Simulation summary

[DFT (r2SCAN)] orthorhombic SrPdCuZn2 (Imm2): shortest Cu–Zn bond length = 2.49 Å, shortest Pd–Zn bond length = 2.52 Å, shortest Sr–Pd bond length = 3.25 Å